Simulation summary

Within DFT (PBEsol), In$_2$B$_5$P$_3$As$_4$ [#160] is found to have a density of states within about 0.4 eV of the Fermi energy of 0.215 states/eV per atom.

TiSiC2 [R3m] was studied in DFT (PBEsol), where its E$_{form}$ equals -0.13 eV/atom.

Na2LiN9 [C2/m] was studied in HISS (remark: doubtful: it includes the strain energy of another functional's geometry), where its mixing energy relative to NaN$_3$ and LiN$_3$ in the R$\bar{3}$m structure equals 8.995 meV atom⁻¹.

GaB$_2$As$_2$Sb [#156] was studied in r²SCAN+rVV10, where its electron effective mass m* equals 0.17 mₑ.